Simulation summary

Calculations on an ordered monolayer of the alkene C12H7F17 (C-H* + R-CH=CH2 → C-CH2CH2R*, R = 1H,1H,2H,2H-perfluorodecyl) on H-capped diamond(111), each top C atom bonded to exactly one H with r²SCAN+rVV10 on rev-vdW-DF2 geometries (remark: this kind of calculation missed its lab check) yield a surface coverage that minimizes the energy per molecule (out of 2.61, 3.04 and 3.65) of 3.04 molecules/nm².
Calculations on an ordered monolayer of C6H6O (R-OH → RO* + ½ H2, R = phenyl) on pristine (111) facet of Ni with r²SCAN+rVV10 on rev-vdW-DF2 geometries (remark: this kind of calculation missed its lab check; at one density or more, a ring has leant over, and binds through its carbons) yield a surface coverage that minimizes the energy per molecule (out of 3.21, 3.85 and 4.81) of 3.85 molecules/nm².
With r²SCAN+rVV10 on rev-vdW-DF2 geometries, we obtain for an ordered monolayer of the sulfonic acid C4H10O3S (R-SO3H → RSO3* + H*, R = butyl, H* on a surface anion) on adsorbate-free RuO₂(110) (remark: this kind of calculation missed its lab check; r2SCAN+rVV10's magnetism here may be an artefact; at one density or more, not every molecule is bonded to the surface; at one density or more, without spin, though the layer may be magnetic) a surface coverage that minimizes the energy per molecule (out of 2.55, 3.4 and 5.1) of 2.55 molecules/nm².
With BEEF-vdW on rev-vdW-DF2 geometries, we obtain for an ordered monolayer of the carboxylic acid C12H25NO2 (R-COOH → RCOO* + ½ H2, R = 11-aminoundecyl) on pristine (111) facet of Ir (remark: this kind of calculation missed its lab check) a surface coverage that minimizes the energy per molecule (out of 3.93, 4.49 and 5.24) of 3.93 molecules/nm².
With BEEF-vdW on rev-vdW-DF2 geometries, we obtain for an ordered monolayer of the carboxylic acid C19H38O2 (R-COOH → RCOO* + ½ H2, R = octadecyl) on pristine (111) facet of Pt (remark: this kind of calculation missed its lab check) a surface coverage that minimizes the energy per molecule (out of 3.75, 4.28 and 5) of 4.28 molecules/nm².
With r²SCAN+rVV10 on rev-vdW-DF2 geometries, we obtain for an ordered monolayer of the phosphonic acid C12H24F3O3P (R-PO(OH)2 → RPO3H* + H*, R = 12,12,12-trifluorododecyl, H* on a surface anion) on pristine anatase TiO₂(101) (remark: this kind of calculation missed its lab check; at one density or more, protons moved, so the layer isn't quite the equation's product) a surface coverage that minimizes the energy per molecule (out of 2.58, 3.45 and 3.88) of 2.58 molecules/nm².
Calculations on an ordered monolayer of the alcohol C8H18O (R-OH → RO* + ½ H2, R = octyl) on bare Cu(100) with rev-vdW-DF2 (remark: this kind of calculation missed its lab check) yield a surface coverage that minimizes the energy per molecule (out of 3.94, 4.51 and 5.26) of 5.26 molecules/nm².
Calculations on an ordered monolayer of the silanetriol C6H3F5O3Si (O-H* + R-Si(OH)3 → O-Si(OH)2R* + H2O, R = pentafluorophenyl) on OH/NH-terminated β-Si₃N₄(0001) (6.0 and 6.0 nm⁻², respectively) with BEEF-vdW on rev-vdW-DF2 geometries (remark: this kind of calculation missed its lab check; the silanes aren't cross-linked) yield a molecular surface concentration (2 or 4, whichever has the lower energy per molecule) of 2.00 molecules/nm².
Calculations on an ordered monolayer of the phosphonic acid C11H25O3P (R-PO(OH)2 → RPO3H* + ½ H2, R = undecyl) on pristine (111) facet of Rh with BEEF-vdW on rev-vdW-DF2 geometries (remark: this kind of calculation missed its lab check) yield a surface coverage that minimizes the energy per molecule (out of 3.22, 4.02 and 4.6) of 3.22 molecules/nm².
Calculations on an ordered monolayer of the thiol C18H38S (R-SH → RS* + ½ H2, R = octadecyl) on pristine (110) facet of W with optB88-vdW on rev-vdW-DF2 geometries (remark: this kind of calculation missed its lab check) yield a surface coverage that minimizes the energy per molecule (out of 3.54, 4.04 and 4.72) of 4.72 molecules/nm².
With optB88-vdW on rev-vdW-DF2 geometries, we obtain for an ordered monolayer of the aminosilane C12H29NSi (O-H* + R-SiMe2(NMe2) → O-SiMe2R* + HNMe2, R = octyl) on Si(111), with one OH on each top Si atom (remark: this kind of calculation missed its lab check; at one density or more, includes a rearrangement of the surface) a surface coverage that minimizes the energy per molecule (out of 2.23, 2.61 and 3.13) of 2.61 molecules/nm².
Calculations on an ordered monolayer of the alcohol C8H18O (R-OH → RO* + H*, R = octyl, H* on a surface anion) on bare tetragonal SrTiO3(001), SrO-ended with r²SCAN+rVV10 on rev-vdW-DF2 geometries (remark: this kind of calculation missed its lab check) yield a molecular surface concentration (3.3 or 4.95, whichever has the lower energy per molecule) of 3.30 molecules/nm².